formula, system, theory, remark, result
B replacing Si at the Σ5 (310) symmetric tilt boundary about [001] in fluorite-structured CoSi₂, A = 0.89 nm² per solute, PBEsol, not checked against measurements; the fracture surfaces are metastable, Rice-Wang change in the work of separation per solute atom (negative if embrittling) (solute at its most stable site on either fracture surface) -0.37 eV
O-doped Σ13 (314̄0)[0001] symmetric tilt grain boundary in hcp Ru, A = 0.83 nm² per solute, RPBE, only its sign in r2SCAN was checked against measurements; the host has moments that may be an artifact, Rice-Wang change in the work of separation per solute atom (negative if embrittling) (solute at its most stable site on either fracture surface) -2.40 eV
Au-doped Cu Σ5 (210)[001] symmetric tilt grain boundary (fcc), A = 0.86 nm² per solute, PBEsol, only its sign in r2SCAN was checked against measurements, Rice-Wang change in the work of separation per solute atom (negative if embrittling) (solute left where the cleavage finds it) 0.04 eV
Zr at the Σ3 (110) twist grain boundary in bcc Mo, one solute atom per 0.84 nm², r²SCAN, only its sign was checked against measurements, Rice-Wang change in the work of separation per solute atom (negative if embrittling) (solute at its most stable site on either fracture surface) -1.05 eV; change in the work of separation per area (solute at its most stable site on either fracture surface) -0.20 J/m²
molybdenum at the coincidence interface joining Ru(0001) to β-Si₃N₄(0001), "interfacial solute density of one atom per 1.58 nm², 25:3 surface cells in coincidence at 30°, Si₃N₄ side strained by 2.6% and 2.6%", r²SCAN, "this method missed its lab check; an idealized interface, with no sites tried inside the Si3N4; may not be fully relaxed; includes a transfer of charge that parted faces wouldn't have", Rice-Wang change in the work of separation per solute atom (negative if embrittling) (solute on the Si3N4 fracture surface) 2.49 eV; change in the work of separation per area (solute on the Si3N4 fracture surface) 0.25 J/m²
N at the Σ11 (113)[1-10] symmetric tilt grain boundary in fcc Rh, one solute atom per 0.84 nm², r²SCAN, only its sign was checked against measurements, Rice-Wang change in the work of separation per solute atom (negative if embrittling) (solute at its most stable site on either fracture surface) -1.75 eV; change in the work of separation per area (solute at its most stable site on either fracture surface) -0.33 J/m²
P substitution for Ti at the (011) TB of C54 TiSi₂, "areal solute density 1/1.13 nm⁻², indices referred to a cell with a < b < c", r²SCAN, not checked against measurements; the fracture surfaces are metastable, Rice-Wang change in the work of separation per solute atom (negative if embrittling) (solute at its most stable site on either fracture surface) -2.84 eV; change in the work of separation per area (solute at its most stable site on either fracture surface) -0.40 J/m²; free-surface segregation energy from a substitutional site in bulk TiSi2 (negative if bound) (solute at its most stable site on either fracture surface) -3.68 eV
Cl substituting for Cu at the coincidence interface of Al-terminated θ-CuAl2(001) with O-terminated α-quartz SiO2(0001), "interfacial solute density of one atom per 1.08 nm², 3:5 surface cells in coincidence at 15°, SiO₂ side strained by 3.5% and -0.4%", RPBE, "the same calculation in r2SCAN missed its lab check; an idealized interface, with no sites tried inside the SiO2; the partner has distorted; a lower structure may exist; the conductor would break within itself first; the fracture surfaces are metastable; the bare oxygen-rich face may have a lower form", Rice-Wang change in the work of separation per solute atom (negative if embrittling) (solute on the CuAl2 fracture surface) -0.09 eV
S substituting for Al at the metastable form of the coincidence interface of Al-terminated θ-CuAl2(001) with Ta-terminated WC-type TaN(0001), "one solute atom per 1.08 nm², matched at 3:15 surface cells, rotated by 15°, TaN strained by 0.1% and -3.7%", PBEsol, "the same calculation in r2SCAN missed its lab check; an idealized interface, with no sites tried inside the TaN; the clean interface may be only metastable; the fracture surfaces are metastable; the conductor would break within itself first", Rice-Wang change in the work of separation per solute atom (negative if embrittling) (solute on the TaN fracture surface) -3.51 eV
B segregant at the coincidence interface between Mo(110) and β-Si₃N₄(0001), "interfacial solute density of one atom per 1.05 nm², 15:2 surface cells in coincidence at 19.5°, Si₃N₄ side strained by 3.6% and 1.5%", PBEsol, "the same calculation in r2SCAN missed its lab check; an idealized interface, with no sites tried inside the Si3N4; the fracture surfaces are metastable; includes a transfer of charge that parted faces wouldn't have", Rice-Wang change in the work of separation per solute atom (negative if embrittling) (solute on the Si3N4 fracture surface) -2.04 eV
Mn segregant at the coincidence interface between Cu(111) and β-Si₃N₄(0001), "interfacial solute density of one atom per 0.50 nm², 9:1 surface cells in coincidence at 0°, Si₃N₄ side strained by -0.3% and -0.3%", r²SCAN, "this method missed its lab check; an idealized interface, with no sites tried inside the Si3N4; the conductor would break within itself first; the fracture surfaces are metastable; includes a transfer of charge that parted faces wouldn't have", Rice-Wang change in the work of separation per solute atom (negative if embrittling) (solute on the Si3N4 fracture surface) -0.75 eV; change in the work of separation per area (solute on the Si3N4 fracture surface) -0.24 J/m²
Cu substituting for Al at the Σ9 (221)[1-10] symmetric tilt grain boundary in CsCl-type RuAl, one solute atom per 0.80 nm², RPBE, not checked against measurements, Rice-Wang change in the work of separation per solute atom (negative if embrittling) (solute left where the cleavage finds it) -0.13 eV
hydrogen at the coincidence-lattice interface between the (001) faces of Mo and TiN, "interfacial solute density of one atom per 0.79 nm², 8:9 surface cells in coincidence at 45°, TiN side strained by -0.7% and -0.7%", PBEsol, "the same calculation in r2SCAN missed its lab check; an idealized interface, with no sites tried inside the TiN", Rice-Wang change in the work of separation per solute atom (negative if embrittling) (solute on the Mo fracture surface) -0.51 eV
Al substitution for Ni at the (110) TB in MnP-type NiSi, A = 0.68 nm² per solute, RPBE, "not checked against measurements; the fracture surfaces are metastable; a lower, rearranged form isn't counted", Rice-Wang change in the work of separation per solute atom (negative if embrittling) (solute at its most stable site on either fracture surface) -1.43 eV
S substituting for Mo at the coincidence interface of tetragonal MoSi2(110) with two sheets of graphene, "solute coverage of one atom per 0.71 nm², surface unit cells matched 4:13, relative rotation 13.9°, 2.1% and 1.8% strain on graphene", RPBE+D4, "the same calculation in r2SCAN missed its lab check; an idealized interface, with no sites tried inside the graphene", Rice-Wang change in the work of separation per solute atom (negative if embrittling) (solute on the MoSi2 fracture surface) -1.89 eV
H at the CSL interface of Ir(111) with two graphene layers, "solute coverage of one atom per 0.83 nm², surface unit cells matched 13:16, relative rotation 13.9°, -0.5% and -0.5% strain on graphene", rev-vdW-DF2, "the same calculation in r2SCAN missed its lab check; an idealized interface, with no sites tried inside the graphene", Rice-Wang change in the work of separation per solute atom (negative if embrittling) (solute on the Ir fracture surface) -0.15 eV
P substituting for Si at the coincidence interface of C54 TiSi2(001) with Ru(0001), "one solute atom per 0.79 nm², matched at 1:3 surface cells, rotated by 29.9°, Ru strained by 2% and 1.4%, with a the shortest axis and c the longest", r²SCAN, "this method missed its lab check; an idealized interface, with no sites tried inside the Ru; the conductor would break within itself first", Rice-Wang change in the work of separation per solute atom (negative if embrittling) (solute on the TiSi2 fracture surface) -0.36 eV; change in the work of separation per area (solute on the TiSi2 fracture surface) -0.07 J/m²
Cl substituting for Mo at the metastable form of the coincidence interface of tetragonal MoSi2(110) with O-terminated α-quartz SiO2(0001), "interfacial solute density of one atom per 1.59 nm², 9:7 surface cells in coincidence at 19°, SiO₂ side strained by 4.4% and 4%", RPBE, "the same calculation in r2SCAN missed its lab check; an idealized interface, with no sites tried inside the SiO2; the partner has distorted; the clean interface may be only metastable; a lower, rearranged form isn't counted; the conductor would break within itself first; the fracture surfaces are metastable; the bare oxygen-rich face may have a lower form", Rice-Wang change in the work of separation per solute atom (negative if embrittling) (solute on the MoSi2 fracture surface) -1.25 eV
Sb_Si substitutional defect at the coincidence-site-lattice interface of Si-terminated CoSi₂(111) with β-phase Si₃N₄(0001), "interfacial solute density of one atom per 0.49 nm², 4:1 surface cells in coincidence at 0°, Si₃N₄ side strained by -1.2% and -1.2%", RPBE, "the same calculation in r2SCAN missed its lab check; an idealized interface, with no sites tried inside the Si3N4; the fracture surfaces are metastable", Rice-Wang change in the work of separation per solute atom (negative if embrittling) (solute on the CoSi2 fracture surface) -2.05 eV
zinc at the coincidence-lattice interface of copper (111) with the titanium-terminated (111) face of TiN, "interfacial solute density of one atom per 0.66 nm², 4:3 surface cells in coincidence at 30°, TiN side strained by -2.4% and -2.4%", r²SCAN, "this method missed its lab check; an idealized interface, with no sites tried inside the TiN; the conductor would break within itself first", Rice-Wang change in the work of separation per solute atom (negative if embrittling) (solute on the Cu fracture surface) -0.17 eV; change in the work of separation per area (solute on the Cu fracture surface) -0.04 J/m²
carbon segregated at the Mo(110)∥N-terminated wz-AlN(0001̄) coincidence interface, "interfacial solute density of one atom per 0.84 nm², 6:5 surface cells in coincidence at 19.5°, AlN side strained by 1.4% and -0.6%", PBEsol, "the same calculation in r2SCAN missed its lab check; an idealized interface, with no sites tried inside the AlN; includes a transfer of charge that parted faces wouldn't have", Rice-Wang change in the work of separation per solute atom (negative if embrittling) (solute on the AlN fracture surface) -2.75 eV
O-doped Ir Σ5 (310)[001] symmetric tilt grain boundary (fcc), A = 0.94 nm² per solute, PBEsol, only its sign in r2SCAN was checked against measurements, Rice-Wang change in the work of separation per solute atom (negative if embrittling) (solute left where the cleavage finds it) -1.87 eV
boron on Si sites in the tetragonal WSi₂(110) / Ta-terminated WC-type TaN(0001) coincidence interface, "interfacial solute density of one atom per 0.71 nm², 4:9 surface cells in coincidence at 0.2°, TaN side strained by 3.1% and 2.3%", PBEsol, "the same calculation in r2SCAN missed its lab check; an idealized interface, with no sites tried inside the TaN; the conductor would break within itself first", Rice-Wang change in the work of separation per solute atom (negative if embrittling) (solute on the WSi2 fracture surface) 1.03 eV